{"formula": "isolated slab with 8 metal-atom layers built from bulk ferroelectric Pca21 ZrO2 in the (011) orientation", "case": "polar c axis, 3 O replaced with F (2 F per O) on each face of a 38 Å² surface cell", "xc": "LDA on r2SCAN+rVV10 geometries", "remark": "not checked against measurements; includes the effect of the field from its faces' net charge", "surface excess energy per unit area, averaged over the top and bottom surfaces and referenced to the crystal and free HF and H2O at 0 K [J/m^2]": -0.698, "formation energy relative to bulk monoclinic P21/c and gas-phase HF and H2O at 0 K [meV per cation]": -165.9}
{"formula": "isolated slab with 8 metal-atom layers built from bulk ferroelectric Pca21 HfO2 in the (111) orientation", "case": "polar along c, each face carrying 4 H2O per 45 Å² surface cell", "xc": "r2SCAN on r2SCAN+rVV10 geometries", "remark": "not checked against measurements; includes the effect of the field from its faces' net charge", "slab energy in excess of the bulk crystal and free H2O at 0 K, divided by the total area of both surfaces [J/m^2]": -0.087, "energy with respect to the bulk monoclinic (P21/c) phase and isolated H2O at 0 K [meV per cation]": 46.5}